According to DFT (r2SCAN), the 119Sn Mössbauer parameters of stannite Cu2HgSnSe4 [I-42m, #121] has a Sn Mössbauer shift δ (w.r.t. CaSnO3 or SnO2) of 1.93 mm/s, a quadrupolar splitting for Sn of 0.16 mm/s, a zz component of the Sn electric-field-gradient tensor in its principal axis system of -1.92 ×10²¹ V/m² and a (V_xx − V_yy)/V_zz at the Sn site of 0.00.

According to DFT (r2SCAN), the 119Sn Mössbauer parameters of ordered Ba1.5Ca0.5Sn [Ibam, #72] has a Sn Mössbauer shift δ (w.r.t. CaSnO3 or SnO2) of 1.89 mm/s, a quadrupolar splitting for Sn of -0.37 mm/s, a zz component of the Sn electric-field-gradient tensor in its principal axis system of 4.44 ×10²¹ V/m² and a (V_xx − V_yy)/V_zz at the Sn site of 0.14.

According to DFT (r2SCAN), the 119Sn Mössbauer parameters of SrSnVO5 [C2/c, #15] has a Sn Mössbauer shift δ (w.r.t. CaSnO3 or SnO2) of 0.19 mm/s, a quadrupolar splitting for Sn of 1.36 mm/s, a zz component of the Sn electric-field-gradient tensor in its principal axis system of -16.3 ×10²¹ V/m² and a (V_xx − V_yy)/V_zz at the Sn site of 0.24.

At the DFT (r2SCAN) level, the 119Sn Mössbauer parameters of LuCuSn [P63mc, #186] shows a Sn Mössbauer shift δ (w.r.t. CaSnO3 or SnO2) of 1.60 mm/s, a quadrupolar splitting for Sn of -0.54 mm/s, a zz component of the Sn electric-field-gradient tensor in its principal axis system of 6.54 ×10²¹ V/m² and a (V_xx − V_yy)/V_zz at the Sn site of 0.00.

According to DFT (r2SCAN), the 119Sn Mössbauer parameters of rocksalt SnP [Fm-3m, #225] has a Sn Mössbauer shift δ (w.r.t. CaSnO3 or SnO2) of 2.42 mm/s and a quadrupolar splitting for Sn of 0.00 mm/s.

According to DFT (r2SCAN), the 119Sn Mössbauer spectrum of SnP2O6 [Cc] has a Sn Mössbauer shift δ (w.r.t. CaSnO3 or SnO2) of 3.60 mm/s, a quadrupolar splitting for Sn of 1.45 mm/s, a zz component of the Sn electric-field-gradient tensor in its principal axis system of -17.4 ×10²¹ V/m² and a (V_xx − V_yy)/V_zz at the Sn site of 0.25.

At the DFT (r2SCAN) level, the 119Sn Mössbauer spectrum of TiPdSn [P63/mmc] shows a Sn Mössbauer shift δ (w.r.t. CaSnO3 or SnO2) of 1.54 mm/s, a quadrupolar splitting for Sn of -1.36 mm/s, a zz component of the Sn electric-field-gradient tensor in its principal axis system of 16.4 ×10²¹ V/m² and a (V_xx − V_yy)/V_zz at the Sn site of 0.02.

According to DFT (r2SCAN), the 119Sn Mössbauer parameters of Pd3Au2Sn2 [C2/m, #12] has a Sn Mössbauer shift δ (w.r.t. CaSnO3 or SnO2) of 1.81 mm/s, a quadrupolar splitting for Sn of -0.69 mm/s, a zz component of the Sn electric-field-gradient tensor in its principal axis system of 8.33 ×10²¹ V/m² and a (V_xx − V_yy)/V_zz at the Sn site of 0.10.

According to r2SCAN+rVV10, the 119Sn Mössbauer parameters of GaSnBr3 [R3c, #161] has a Sn Mössbauer shift δ (w.r.t. CaSnO3 or SnO2) of 3.83 mm/s, a quadrupolar splitting for Sn of 0.77 mm/s, a zz component of the Sn electric-field-gradient tensor in its principal axis system of -9.27 ×10²¹ V/m² and a (V_xx − V_yy)/V_zz at the Sn site of 0.00.

At the DFT (r2SCAN) level, the 119Sn Mössbauer parameters of Pt4CuSn [C2/m, #12] shows a Sn Mössbauer shift δ (w.r.t. CaSnO3 or SnO2) of 1.19 mm/s, a quadrupolar splitting for Sn of 0.45 mm/s, a zz component of the Sn electric-field-gradient tensor in its principal axis system of -5.16 ×10²¹ V/m² and a (V_xx − V_yy)/V_zz at the Sn site of 0.55.

According to DFT (r2SCAN), the 119Sn Mössbauer spectrum of Sc2Pd2Sn [R-3m] has a Sn Mössbauer shift δ (w.r.t. CaSnO3 or SnO2) of 1.46 mm/s, a quadrupolar splitting for Sn of 0.41 mm/s, a zz component of the Sn electric-field-gradient tensor in its principal axis system of -4.93 ×10²¹ V/m² and a (V_xx − V_yy)/V_zz at the Sn site of 0.00.

According to DFT (r2SCAN), the 119Sn Mössbauer parameters of LaY2Sn [Cmcm, #63] has a Sn Mössbauer shift δ (w.r.t. CaSnO3 or SnO2) of 1.79 mm/s, a quadrupolar splitting for Sn of -0.23 mm/s, a zz component of the Sn electric-field-gradient tensor in its principal axis system of 2.62 ×10²¹ V/m² and a (V_xx − V_yy)/V_zz at the Sn site of 0.61.

At the DFT (r2SCAN) level, the 119Sn Mössbauer parameters of CrPd9Sn2 [P4/mmm, #123] shows a Sn Mössbauer shift δ (w.r.t. CaSnO3 or SnO2) of 1.66 mm/s and a quadrupolar splitting for Sn of 0.03 mm/s.

At the DFT (r2SCAN) level, the 119Sn Mössbauer parameters of AgAlSnS4 [Imma, #74] shows a Sn Mössbauer shift δ (w.r.t. CaSnO3 or SnO2) of 1.19 mm/s, a quadrupolar splitting for Sn of 0.30 mm/s, a zz component of the Sn electric-field-gradient tensor in its principal axis system of -3.50 ×10²¹ V/m² and a (V_xx − V_yy)/V_zz at the Sn site of 0.51.

According to DFT (r2SCAN), the 119Sn Mössbauer spectrum of La2AuSn [Amm2] has a Sn Mössbauer shift δ (w.r.t. CaSnO3 or SnO2) of 1.89 mm/s, a quadrupolar splitting for Sn of 0.75 mm/s, a zz component of the Sn electric-field-gradient tensor in its principal axis system of -8.39 ×10²¹ V/m² and a (V_xx − V_yy)/V_zz at the Sn site of 0.70.

According to r2SCAN+rVV10, the 119Sn Mössbauer parameters of Na2SnBr5 [Cmcm, #63] has a Sn Mössbauer shift δ (w.r.t. CaSnO3 or SnO2) of 2.70 mm/s, a quadrupolar splitting for Sn of -0.89 mm/s, a zz component of the Sn electric-field-gradient tensor in its principal axis system of 10.8 ×10²¹ V/m² and a (V_xx − V_yy)/V_zz at the Sn site of 0.02.